NiCp2 adsorbed on bare TiN(100), coverage 0.86 per nm², intact
functional: rev-vdW-DF2
remark: partly dissociated, with a bond stretched by over 18%; at best metastable, as a reacted form is lower in r2SCAN+rVV10
minimum Ni-Ti distance between adsorbate Ni and surface Ti: 2.50 Å